compound; symmetry; case; method; minimum site-exchange energy of two unlike atoms [eV]
stannite Cu2CdSiTe4; I-42m, tetragonal; -; DFT-r2SCAN; 0.32
ordered Mg0.5Hg0.5Te; I-42d, tetragonal; elements: metals; r2SCAN+rVV10; -0.03